First-principles data

1. BaTiO3/BaxPb1−xTiO3 (x = 0.5) interface, pseudomorphic on Ba0.5Pb0.5Sn0.25Ti0.75O3(001): a dielectric-dependent hybrid with spin–orbit coupling valence band discontinuity ΔEv (positive if higher in BaTiO3) -0.606 eV, calculated band gap Eg of BaTiO3 3.18 eV, calculated band gap Eg of Ba0.5Pb0.5TiO3 2.59 eV